Computed values

Within DFT-r2SCAN, the BaCuSi (1 0 0) surface [P213, No. 198] is found to have a surface energy σ of 0.8 J/m2.